Simulation summary

Within LDA, InZn in Fd-3m is found to have a DOS within ~0.2 eV of EF of 0.367 states/eV per atom. In experiments on unstrained MnPt3 (Pm-3m), the ordered moment is 3.72 μB (for Mn, Mn site, incompletely ordered alloy, polarized neutron diffraction). Within OFR2, Cu3Au-type MnPt3 (+1% biaxial strain in the (111) plane) is found to have a DOS within ~0.2 eV of EF of 0.776 states/eV per atom, an average electron speed at the Fermi level of 4.259 10⁵ m/s, a spin polarization around the Fermi energy of 20.41 %, a largest single-site spin moment (m_max) of 3.882 μ_B, a strain energy of 3.349 meV atom⁻¹ and a mean in-plane stress σ∥ (positive = tensile) of 3.926 GPa. rhombohedral S3Si2 in R-3m, no. 166 was studied in r2SCAN+rVV10+SOC, where its DOS within ~0.2 eV of EF equals 0.166 states/eV per atom. Within TM, Ta4N3 in I4/mmm (+0.8% uniaxial strain along [001]) is found to have a DOS within ~0.2 eV of EF of 0.301 states/eV per atom. tetragonal Cd2GeSiSr2 in P4mm, no. 99 (on the lattice of Sr2Mg2SiGe) was studied in PBEsol, where its DOS within ~0.2 eV of EF equals 0.214 states/eV per atom. Within PBEsol+SOC, orthorhombic IrMnMoNi in Pmmm, no. 47 (remark: doubtful) is found to have a DOS within ~0.2 eV of EF of 0.684 states/eV per atom, a largest single-site spin moment (m_max) of 2.268 μ_B and a maximum magnitude of the site-projected orbital moment of 0.036 μ_B. rhombohedral MoN3Ta2 in R32, no. 155 (+2% uniaxial strain along [0001]) was studied in PBEsol, where its DOS within ~0.2 eV of EF equals 0.391 states/eV per atom, its strain energy equals 8.789 meV atom⁻¹ and its uniaxial tensile stress (negative in compression) equals 13.61 GPa. Within PBEsol, tetragonal AgSbZn in P4/nmm, no. 129 is found to have a DOS within ~0.2 eV of EF of 0.333 states/eV per atom, an arithmetic mean of the Voigt and Reuss shear moduli of 8.97 GPa, a VRH-averaged elastic modulus E of 25.89 GPa, a C11 of 101.8 GPa, a C12 of 41.87 GPa and a C13 of 76.46 GPa.